Simulation summary

| compound | case | method | remark | net spin on all the Ba atoms [electrons] | net spin on all the H atoms [electrons] | net spin on all the Hf atoms [electrons] | net spin on all the O atoms [electrons] |
|---|---|---|---|---|---|---|---|
| monoclinic hafnium dioxide | H at an interstitial site complexed with Ba incorporated on the Hf sublattice, charge 0, spin 1/2, about C1 symmetry | r2SCAN on HSE06 geometries | this charge is never the stable one | 0.02 | 0.00 | -0.02 | 1.00 |